DFT results

| formula | symmetry | case | theory | result |
|---|---|---|---|---|
| Pd5Pt4 | C2/m | - | r²SCAN | average volume per atom 15.1 Å³ per atom |
| CsIBr2 | P63/mmc | - | WC | effective mass of electrons 1.31 mₑ |
| La2MnO4 | Fmmm | - | HSE | magnetization M 0.68 μ_B/atom |
| ZrPdSi | P63mc | - | HSE | density of states N(E) averaged over approximately EF ± 0.2 eV 0.197 states/eV per atom |
| BaTeP2O8 | C2/m | - | r²SCAN | ΔHf -2.35 eV atom⁻¹ |
| YSc2Si4 | Immm | - | HSE | average volume per atom 18.3 Å³ per atom |
| Hf2NbSe2Te4 | P3m1 | +1.5% biaxial strain in the (0001) plane | HSE06+D3(BJ) | density of states N(E) averaged over approximately EF ± 0.2 eV 0.254 states/eV per atom |
| CaMnAs | P4/nmm | at 4.5 GPa | PET-OMat-S (machine-learned potential) | average volume per atom 18.0 Å³ per atom |